Computed values

1. bare W(100) surface, one impact of a neutral 8 eV He atom, incident along the normal, on a line that passes 1.87 Å from W at the top and 0.60 Å from W 1.5 Å below the top, slab at 0 K, depths below the host's highest atom, negative above it: r2SCAN molecular dynamics (remark: one trajectory, not a mean) kinetic energy of the substrate at t = 21.7 fs 0.13 eV, kinetic energy of the substrate at t = 27.3 fs 0.37 eV, kinetic energy of the substrate at t = 37.7 fs 0.53 eV, kinetic energy of the substrate at t = 45.8 fs 0.47 eV, kinetic energy of the substrate at t = 49.5 fs 0.42 eV, kinetic energy of the substrate at t = 56.5 fs 0.30 eV
2. chlorinated monoclinic HfO2(-111), with 2.3 terminal Cl and 6.9 bridging Cl per nm², one impact of a neutral 15 eV Ar atom, incident along the normal, aimed at a point 0.1 Å from the highest atom, which is Cl, on a line that passes 0.07 Å from Cl 2.1 Å above the top and 0.70 Å from Hf 0.2 Å below the top, slab at 0 K, depths below the host's highest atom, negative above it: r2SCAN molecular dynamics (remark: the total energy wasn't well conserved; one trajectory, not a mean) kinetic energy of the substrate at t = 1.3 fs 0.00 eV, kinetic energy of the substrate at t = 8.9 fs 0.00 eV, kinetic energy of the substrate at t = 16.6 fs 0.03 eV, kinetic energy of the substrate at t = 26.1 fs 1.68 eV, kinetic energy of the substrate at t = 29.8 fs 4.05 eV, kinetic energy of the substrate at t = 64.9 fs 9.69 eV
3. Br-terminated Si(100)-(2×1) (one Br per dimer atom), one impact of a neutral 5 eV Cl atom, incident along the normal, aimed at a point 0.1 Å from the highest Si atom, on a line that passes 0.77 Å from Br 2.1 Å above the top and 0.10 Å from Si at the top, slab at 0 K, depths below the host's highest atom, negative above it: r2SCAN molecular dynamics (remark: one trajectory, not a mean) kinetic energy of the substrate at t = 1.3 fs 0.00 eV, kinetic energy of the substrate at t = 13 fs 0.00 eV, kinetic energy of the substrate at t = 24.7 fs 0.00 eV, kinetic energy of the substrate at t = 36.7 fs 0.06 eV, kinetic energy of the substrate at t = 45.6 fs 0.69 eV, kinetic energy of the substrate at t = 57.5 fs 2.58 eV
4. amorphous SiO2 with 4.1 Si-CH3 per nm², one impact of a neutral 25 eV H atom, incident along the normal, on a line that passes 0.98 Å from H 1.2 Å above the top and 1.54 Å from H 1.4 Å above the top, slab at 0 K, depths below the host's highest atom, negative above it: r2SCAN molecular dynamics (remark: one trajectory, not a mean; a learned potential made the glass) kinetic energy of the substrate at t = 5.7 fs 0.04 eV, kinetic energy of the substrate at t = 6.6 fs 0.06 eV, kinetic energy of the substrate at t = 11.2 fs 0.08 eV, kinetic energy of the substrate at t = 15.9 fs 0.11 eV, kinetic energy of the substrate at t = 17.5 fs 0.30 eV, kinetic energy of the substrate at t = 19.3 fs 0.92 eV
5. reconstructed β-Si3N4(0001) without any termination, one impact of a neutral 50 eV Ar atom, incident at 75° from the normal, on a line that passes 0.98 Å from N at the top and 1.38 Å from Si 0.6 Å below the top, slab at 0 K, depths below the host's highest atom, negative above it: r2SCAN molecular dynamics (remark: one trajectory, not a mean) kinetic energy of the substrate at t = 169.7 fs 3.96 eV